According to r²SCAN, a symmetric Σ5 [001] tilt grain boundary on the (210) plane of CsCl-type RuAl containing S in place of Ru (solute coverage 0.84 atoms/nm²) has a d_min(S-Ru) of 2.29 Å, a d_min(S-Al) of 2.51 Å and a GB expansion along the plane normal, referenced to the clean GB of -0.04 Å.